When Mg2Cd3S4Se (Imm2, #44) is calculated with DFT-PBEsol, the V/N is 19.4 Å3/atom.
When PbGeS2 (Pmc21, #26) (uniaxial strain ∥ [100]: -1.5%) is calculated with rev-vdW-DF2, the total energy per atom referenced to zero strain is 0.877 meV atom⁻¹ and the uniaxial stress (+ tensile, − compressive) is -0.775 GPa.
We ran rVV10 on Ge2SSe (Pmc21) and found that its polycrystalline shear modulus in the Voigt-Reuss-Hill approximation is 17.01 GPa, its Young's modulus (Voigt–Reuss–Hill average) is 42.83 GPa and its Poisson's ratio (Hill) is 0.259.
We ran PBEsol+SOC on the Cs-Mg-Bi compound CsMgBi (P4/nmm, #129) and found that its polycrystalline shear modulus in the Voigt-Reuss-Hill approximation is 10.23 GPa, its Young's modulus (Voigt–Reuss–Hill average) is 25.27 GPa, its elastic constant C11 is 39.13 GPa, its elastic constant C12 is 6.21 GPa, its elastic constant C13 is 9.46 GPa and its elastic constant C33 is 19.94 GPa.
When K2InMnF6 (potassium indium manganese fluoride) (Fm-3m, #225) is calculated with DFT-r2SCAN, the magnetic moment is 0.42 μ_B/atom.
When Ga3AlP4 (gallium aluminum phosphide) (P3m1, #156) is calculated with PW91, the calculated band gap Eg is 1.43 eV.
When a two-dimensional (2D) nanosheet of VReSe2S2 (uniaxial strain of -1% in the sheet plane, transverse to the shortest primitive vector) is calculated with DFT-PBE, the total energy per atom referenced to zero strain is 1.089 meV atom⁻¹ and the uniaxial membrane stress (negative in compression) is -1.117 N/m.
We ran DFT-PBEsol on Pb3HfZr2O9 (lead hafnium zirconium oxide) (P3m1, #156) (ε_biax = +3% in the (0001) plane, all other strains zero) (remark: doubtful) and found that its directionally averaged hole effective mass (harmonic mean) is 1.017 mₑ.